DFT results

[r²SCAN+rVV10//rev-vdW-DF2] reaction Ru(Me-amd)2(CO)2(g) + 4 O2(g) → Ru(s) + 4 CO2(g) + 4 HCN(g) + 2 CO(g) + 7 H2(g), Me-amd: N,N'-dimethylacetamidinate (remark: this method missed its lab check, putting depositions too far uphill): ΔE_rxn (electronic) = -5.01 eV, thermodynamic driving force as ΔG of reaction at 200 °C, each gas at 1 bar = -14.33 eV, thermodynamic driving force as ΔG of reaction at 300 °C, each gas at 1 bar = -15.91 eV, thermodynamic driving force as ΔG of reaction at 400 °C, each gas at 1 bar = -17.50 eV